Calculated properties

We ran r²SCAN+rVV10 on the reaction MeOH → OMe* + H* (dissociative adsorption) on bare GaAs(110) (1.35 nm² cell) and found that its length of the new H-As bond in the product is 1.54 Å and its length of the new O-Ga bond in the product is 1.79 Å.